1. RuOsTiSi (F-43m, cubic): PET-OMAD-S (machine-learned potential) energy of mixing from TiRu2Si and TiOs2Si in the Fm-3m structure -2.635 meV/atom